Zr diffusion along the Σ9 (221)[1-10] symmetric tilt grain boundary in fcc Cu | r²SCAN (remark: this method missed its lab check) | Q along [1-10] (formation + migration): 0.92 eV
volume diffusion of germanium in iridium | r²SCAN (remark: this method missed its lab check) | overall diffusion activation energy (migration plus any defect formation): 3.50 eV